First-principles data

r²SCAN predicts that CsKLiBiO₃ (#11) has an enthalpy of formation of -1.58 eV atom⁻¹.

r²SCAN predicts that KNa₉(CN₂)₄(N₃)₂ (#123) has a magnetization M of 0.00 Bohr magnetons per atom.

r²SCAN gives Ca₃ZnAl₆O₁₃ (#160) a bulk modulus of 105 GPa.

r2SCAN+rVV10 predicts that Ac₂BiO₂ (#64) has an enthalpy of formation of -2.92 eV atom⁻¹.